[GGA-PBEsol] monoclinic BaCdN2C2S2Cl2 (Pm): average distance from the Cd site to its 11 nearest neighbors = 3.169 Å